Simulation summary

| Crystal | System | Method | Remark | Q_Bader(Si), mean [e] | Q_Bader(Hf), mean [e] | Q_Bader(O), mean [e] |
|---|---|---|---|---|---|---|
| Si-substituted HfO₂ with the tetragonal P42/nmc structure and an Si cation fraction of 6.25% | +3% biaxial strain relative to the polar phase's (111) plane, lowest-energy orientation for this phase, one Hf₃₀Si₂O₆₄ SQS cell | r2SCAN+rVV10 | the tetragonal cell is distorted, and is tetragonal only on average | 3.31 | 2.73 | -1.39 |